Simulation summary

DD-r2SCANH predicts that Sc4GaAl3N8 (R3m) has a calculated smallest direct gap of 2.287 eV. PBEsol predicts that ordered In0.75Al0.25P0.5Sb0.5 (Pmm2) (remark: without LO-TO splitting) has a highest zone-center phonon frequency of 349 cm⁻¹. HSE12 predicts that GeTiO4 (Cc) ((100)-plane biaxial strain: -2%) has a lowest optical phonon at the zone centre (negative if imaginary) of 22.45 cm⁻¹. r²SCAN gives HfAuIn (F-43m) (-1% biaxial strain in the (001) plane) an energy relative to the unstrained cell of 2.621 meV/atom and a mean in-plane stress, positive in tension of -1.893 GPa. HSE06 predicts that PdNiCaSi2 (I-4m2) has a lowest optical phonon at the zone centre (negative if imaginary) of 132.5 cm⁻¹. vdW-DF-cx predicts that Au5Mn (P-62m) has a density of states within about 0.2 eV of the Fermi level of 0.442 states/eV per atom, a spin polarisation near the Fermi level of -32.03 % and a largest spin moment on one atom of 3.946 μB. HSE06+BSE gives Ba2CN2BrI (Cm) (at a pressure of 3 GPa) a binding energy of the lowest direct exciton of 1.145 eV, an energy of the lowest bright exciton of 4.421 eV and a refractive index at 589 nm with excitons of 2.105. r²SCAN predicts that Zr2Sb (I4/mmm) has a lattice constant a of 4.140 Å, a lattice constant c of 15.89 Å, a density of 7.421 g/cm³, a mean distance to the nearest neighbour of 2.933 Å and a mean distance from Zr to its 5 nearest neighbours of 2.962 Å. HSE06 gives Mn2Co3Al (Cmmm) (+0.75% biaxial strain in the (100) plane) a calculated band gap of 0.0 eV. HSE06 gives AlNiRuTa (F-43m) (remark: without LO-TO splitting) a highest zone-center phonon frequency of 295 cm⁻¹. rMS-RPBEl gives HfSeTe (P3m1) (at a pressure of 3 GPa) a density of states within about 0.2 eV of the Fermi level of 0.204 states/eV per atom and a mean Fermi velocity of 3.929 10⁵ m/s. optB88-vdW predicts that GaInB2P3Sb (Cm) (remark: doubtful: it includes the strain energy of another functional's geometry) has a formation energy of 0.0 eV per atom. r2SCAN+rVV10 predicts that MgNiGe (P4/nmm) has a density of states within about 0.2 eV of the Fermi level of 0.562 states/eV per atom. DD-RSH-CAM predicts that zinc-blende beryllium selenide (F-43m) ((110)-plane biaxial strain: +0.8%) has a calculated band gap of 3.9 eV. In experiments on unstrained BeSe (F-43m), the band gap is 4.0 eV. PBEsol+D3(BJ) gives Ba2GaSi (Amm2) a density of states within about 0.2 eV of the Fermi level of 0.798 states/eV per atom and a mean Fermi velocity of 2.356 10⁵ m/s. PET-OMat-S (machine-learned potential) predicts that In4NAs2P (R3m) (remark: without LO-TO splitting) has a highest zone-center phonon frequency of 467 cm⁻¹.